Calculated properties

gaseous Sb(vinyl)Cl2, name: dichloro(vinyl)antimony
functional: B2GP-PLYP-D3(BJ)//ωB97X-D3(BJ)
remark: not checked against measurements
IE_v: 9.68 eV
AIE: 9.25 eV
vertical electron affinity: 0.12 eV
adiabatic electron affinity (EA_a): 1.71 eV
anion VDE: 3.20 eV

(0001)-oriented α-Al2O3 with a hydroxylated surface (15.3 bridging OH sites/nm²), band of the symmetric Mo-F stretch of F bonded to Mo (mixed with the bend of OH bonded to two Al; one mode per cell) at the reacting site after the step O-MoF5* + H2O → O-MoF4(OH)* + HF (earlier: MoF6 binds at O-H and loses F as HF), 1.4 nm² cell
functional: rev-vdW-DF2
remark: the product may have lower forms
average length of the stretching bonds: 1.907 Å

disilicon dinitride oxide [Cmc21], O vacancy defect (VO), charge +1, spin 1/2, about Cs symmetry, nucleus: N with 3 Si at 1.70 to 1.75 Å, 1.7 Å from the atom with the most spin, mean of 2 alike
functional: r2SCAN on HSE06 geometries
remark: this charge is never the stable one; in a test radical the isotropic part was over 25% off the all-electron value
a_iso(¹⁴N): 18.3 MHz
nitrogen-14 anisotropic hyperfine parameter (A∥ − a)/2: 2.75 MHz

gaseous LiH, name: lithium hydride
functional: r2SCAN-D4//ωB97X-D3(BJ)
remark: this method's mean absolute error is over its lab check's limit; more diffuse functions might bind the anion more
adiabatic electron affinity (EA_a): 0.40 eV

reaction Ru(C2H5)Cp(CO)2* → RuCp(CO)2* + C2H5* on Ru(0001) precovered with 3.8 NH per nm², 1.59 nm² cell
functional: harmonic transition-state theory on r2SCAN+rVV10//rev-vdW-DF2
remark: the same calculation in rev-vdW-DF2 missed its lab check on clean surfaces' barriers; may be too fast, as any rise to the separated fragments isn't counted
log10 k_fwd (s⁻¹) at 200 °C: 7.1
log10 k_fwd (s⁻¹) at 300 °C: 8.3
log10 k_fwd (s⁻¹) at 400 °C: 9.1
log10 of the reactive sticking coefficient at 300 °C, neglecting site blocking by the layer: 0.0

thermal ALD, film: TaSi2, starting surface: TaSi2(10-12), Si-terminated, pulse sequence: TaCl5, SiH3N(CH3)2, doses: 10 Pa for 2 s then 100 Pa for 10 s, with 5 s purges
functional: a mean-field microkinetic model on r2SCAN+rVV10//rev-vdW-DF2 (worse than guessing on published processes)
remark: this model missed its lab check; some by-products' volatility is assumed; saturation is unsure, as dense layers rebuild the surface; no growth of TaSi2, with solid SiC favoured; that may be false, as this functional puts deposition too far uphill; not yet steady
net number of Si atoms deposited per unit area per cycle at 200 °C: 0.00 atoms/nm²
net number of Ta atoms deposited per unit area per cycle at 200 °C: 0.00 atoms/nm²

the reaction AlCpCl* → AlCl* + (Cp)* on Al-terminated RuAl(100)
functional: harmonic transition-state theory on RPBE//rev-vdW-DF2
remark: no saddle, and the path may rise further
log10 k_fwd (s⁻¹) at 200 °C: 6.9
log10 k_fwd (s⁻¹) at 300 °C: 7.7
log10 k_fwd (s⁻¹) at 400 °C: 8.3
log10 of the reverse reaction rate per site in s⁻¹ at unit coverages and 300 °C: 7.3

the reaction Ni(tmeda)Cl* → NiCl* + tmeda* on Ni-terminated δ-Ni2Si(100) (axes b < a < c), tmeda: tetramethylethylenediamine
functional: rev-vdW-DF2
remark: this method missed its lab check; the barrier may be far too high, as the path may not begin at the reactant's lowest pose
activation energy from the adsorbed reactant: 0.51 eV

elemental silicon-I, Al-Fe pair (Al_Si–Fe_i), charge +1, spin 2, about Cs symmetry, nucleus: Si with 4 Si at 2.34 to 2.36 Å, 4.81 Å from the atom with the most spin, mean of 2 alike
functional: r2SCAN on HSE06 geometries
remark: the isotropic part lacks core polarization
²⁹Si isotropic hyperfine coupling constant: -3.89 MHz
²⁹Si anisotropic HFCC A_aniso (A∥ = A_iso + 2A_aniso): -1.46 MHz

4H-SiC [P63mc], O on C's site next to interstitial F, 4H polytype, charge 0, spin 1/2, on the quasi-cubic site of C, about Cs symmetry, nucleus: Si with 4 C at 1.88 to 1.89 Å, 5.0 Å from the atom with the most spin, mean of 2 alike
functional: PBEsol on HSE06 geometries
remark: the isotropic part lacks core polarization
²⁹Si isotropic hyperfine coupling constant: -22.6 MHz
²⁹Si anisotropic HFCC A_aniso (A∥ = A_iso + 2A_aniso): -0.61 MHz

Al [Fm-3m], Mg migration by the vacancy mechanism, path: the lowest for long-range travel, on Al's site, paired with a vacancy of Al
functional: RPBE
remark: a rival form or path lies close; the same calculation in PBEsol missed its lab check
lowest eigenvalue of the saddle-point elastic dipole tensor relative to the orientation-averaged ground state (positive for lattice expansion): -0.1 eV
intermediate principal value of the saddle-point elastic dipole tensor relative to the orientation-averaged ground state (positive = expansive): 0.3 eV
largest principal value of the saddle-point elastic dipole tensor relative to the orientationally averaged ground-state dipole tensor (positive for lattice expansion): 4.6 eV

the third transition state in the aqueous cleavage of the Si-O bond of SiF3-OSiH3 (a cluster model of SiO2) by HF2⁻ with NH4⁺, 3 further explicit waters, etchant at 1 mol/L, its parts already together, associative path; at this point: Si-O breaks
functional: ωB97M-V/SMD//B3LYP-D4
Si-O Wiberg bond order (bond to the leaving group): 0.04
IAO net charge q(Si) of the central atom: 2.08 e
leaving-oxygen IAO charge: -0.89 e

a free-standing (-101) film of 8 cation layers cut from monoclinic (P21/c) HfO2, with 1 NH3 taken up on each face per 35 Å² cell
functional: PBEsol on r2SCAN+rVV10 geometries
remark: not checked against measurements
γ_surf (mean of both faces, relative to the crystal and free NH3 at 0 K): 0.94 J/m²
relative energy (references: bulk monoclinic P21/c and free NH3, 0 K): 254.1 meV per cation
reaction energy per NH3 taken up by the bare film (negative if exothermic): -1.205 eV

low-k organosilicate glass (SiCOH) with a 1:3 CH3:Si ratio (Si30C10O55H30 supercell), one triplet O2 molecule, at one cell's bottleneck, in a ring of 8 Si and 8 O atoms, centred 1.38 Å from the nearest atom of the undisturbed glass, closest contact O to H 2.36 Å
functional: r2SCAN+rVV10
remark: not checked against measurements; the glass is a bond-switching model; the search can miss sites where the gas takes an electron or reacts
overall permeation barrier along the optimal minimum-energy path (MEP) through the glass, referenced to the isolated gas species: 0.41 eV
diffusion activation energy ED (maximum along the most favourable pathway through the glass, measured from the most stable site): 0.67 eV
ΔZPE (permeation barrier): 0.04 eV

CaRh2Ge2 [I4/mmm]
functional: r2SCAN + SOC
remark: not checked against measurements
square of the intraband plasma energy along the a axis: 14.5 eV²
squared Drude plasma frequency (ħω_p)² along c: 27.1 eV²

interstitial H in non-crystalline In-Ga oxide of metal ratio In:Ga = 1:1, 180-atom sample no. 3
functional: HSE06 + transition-state theory with r2SCAN prefactors
remark: a learned potential made the glass; the activation energy is too high, to judge by measurements
log10 D (cm²/s) at 100 °C, q = +1: -20.2
log10 D (cm²/s) at 200 °C, q = +1: -16.0
log10 D (cm²/s) at 300 °C, q = +1: -13.3
log10 D (cm²/s) at 400 °C, q = +1: -11.5

a-InGaZnO4, O atom (neighbours Ga at 1.87 Å (which has 4 O), Zn at 2.09 Å (3 O), In at 2.09 Å (6 O); 3.26 Å from the defect) at an O vacancy (charge 0; the missing O was bonded to 2 Ga and 1 Zn; nearest metals Ga at 2.3 Å, Zn at 2.7 Å, Ga at 3.1 Å, Ga at 3.2 Å and Zn at 3.5 Å), 1 eV broadening, energy scale calibrated to ZnO's measured peak
functional: LAK with a full core hole on r2SCAN geometries
remark: such values missed their lab check; a learned potential made the glass; includes a lasting rearrangement of the glass
photon energy at which the O K-edge absorption cross section first reaches 0.25 Mb: 531.56 eV
O K-edge XAS centroid (528–548 eV): 538.25 eV
O K-edge NEXAFS peak position (1st of 2): 533.8 eV
E_peak (O K-edge XAS, 2nd of 2 peaks): 538.8 eV

the reaction AlH(CH3)Cl* → Al(CH3)Cl* + H* on Al/Rh-terminated RhAl(110)
functional: harmonic transition-state theory on r2SCAN+rVV10//rev-vdW-DF2
remark: the same calculation in rev-vdW-DF2 missed its lab check on barriers
log10 k_fwd (s⁻¹) at 200 °C: 12.8
log10 k_fwd (s⁻¹) at 300 °C: 12.9
log10 k_fwd (s⁻¹) at 400 °C: 13.0
log10 of the reverse reaction rate per site in s⁻¹ at unit coverages and 300 °C: 13.1
log10 of the reaction probability per gas-surface collision at 300 °C: 0.0

TiSi2 [Fddd], La migration by the vacancy mechanism, on Si's site, paired with a vacancy of Si, axes a < b < c
functional: optB86b-vdW on r2SCAN geometries
remark: the same calculation in r2SCAN missed its lab check; may not be converged with the cell's size
Ea for diffusion at constant cv: 0.22 eV

gaseous FeCp, name: (cyclopentadienyl)iron
functional: ωB97M-V without VV10//ωB97X-D3(BJ)
remark: a ground state's spin is unsure
permanent dipole moment (PDM): 0.73 D

Ni_3 cluster supported on a WS2 monolayer, lowest form found, unreacted with the surface
functional: DFT-PBEsol
remark: the same calculation in r2SCAN+rVV10 missed its lab check
island binding energy per atom with respect to well-separated adatoms (> 0 if bound): 0.12 eV
energy required to detach a single atom from the cluster onto the bare surface as an isolated adatom: 0.25 eV
energy per metal atom referenced to the bulk phase of the metal: 1.54 eV
per-atom atomization energy of the supported cluster, to free atoms and the bare surface: 3.92 eV

uncovered (110) face of tungsten, C atom (in C8H10O2Ru; bonded to O and Ru, and to 2 W of the surface) of the adsorbed product of the step Ru(dmbd)(CO)3 → Ru(dmbd)(CO)2* + CO* (dmbd = 2,3-dimethylbutadiene), coverage 0.88 per nm²
functional: PBEsol ΔSCF on r2SCAN+rVV10 geometries
remark: its lab check passed, but had no case like this; the product may have lower forms
EB(C 1s) (EF = 0, calibrated to one experimental line): 285.17 eV

Pd2As [Cmc21], r2SCAN structure, axes a < c < b
functional: hybrid DFT (HSE06)
G/A (ballistic) across (001): 0.263 ×10¹⁵ S/m²
G/A (ballistic) across (100): 0.274 ×10¹⁵ S/m²
G/A (ballistic) across (010): 0.273 ×10¹⁵ S/m²
G/A (ballistic) across (110): 0.273 ×10¹⁵ S/m²
G/A (ballistic) across (101): 0.272 ×10¹⁵ S/m²
G/A (ballistic) across (011): 0.271 ×10¹⁵ S/m²

gaseous GeCl3(NMe2), name: trichloro(dimethylamino)germane
functional: ωB97M-V//ωB97X-D3(BJ)
nitrogen 2p content of the orbital vacated by vertical electron removal: 68 %
hydrogen 1s content of the orbital vacated by vertical electron removal: 17 %
chlorine 3p content of the orbital vacated by vertical electron removal: 6 %
carbon 2p content of the orbital vacated by vertical electron removal: 4 %
hole-orbital RMS radius (vertical ionisation): 1.6 Å